Calculated properties

wurtzite HgSe (P63mc), (11-20) surface, 4.3 Å film | PET-OMAD-S (machine-learned potential) | surface energy: 0.14 J/m2
InAlO3 (P63/mmc), neutral O vacancy (4-fold site), 30-atom cell, from the pure elements | DFT (LDA) (remark: doubtful: it includes the strain energy of another functional's geometry) | formation energy: 5.29 eV
(001)-oriented NbTa2C3 surface (I4/mmm), 20.0 Å thick | SevenNet-0 (machine-learned potential) | surface energy: 1.72 J/m2
(100)-oriented Sc4YN5 surface (C2/m), 4.7 Å thick | DFT-HSE06 | work function: 3.93 eV